DFT results

Compound  Case  Functional  Remark  Quadrupole coupling C_Q of ⁷¹Ga [MHz]  Field-gradient asymmetry η
low-density amorphous InGaZnO4 (5.24 g/cm³)  Ga atom (bonded to 4 O; 3.20 Å from the defect) at an O vacancy holding one H (charge +1; as H on metal; the missing O was bonded to 2 Ga and 1 Zn; nearest metals Ga at 1.9 Å, Zn at 2.7 Å, Ga at 3.1 Å, Zn at 3.2 Å and Ga at 3.3 Å)  r²SCAN  such values missed their lab check; a learned potential made the glass  -18.3  0.80